| compound | symmetry | case | theory | remark | result |
|---|---|---|---|---|---|
| Sr₂ZnN₂ | I4/mmm, No. 139 | Y_Sr center, 1-in-10 replacement | PBEsol | doubtful | substitution energy -1.18 eV |
| Pt3Au2Cu | C2/m | (100) surface, 12.7 Å film | PBE | - | density of states within about 0.2 eV of the Fermi level 0.586 states/eV per atom |
| RbYS₂ | R-3m, No. 166 | (11-20) surface plane, 8.2 Å slab | LAK | doubtful: it includes the strain energy of another functional's geometry | surface energy 0.69 J/m² |
| Ga₈Te₂Se₅S | P3m1, No. 156 | - | r2SCAN+D3(BJ) | - | calculated widest gap near the Fermi level 0.732 eV; calculated gap between filled and empty levels 0.732 eV |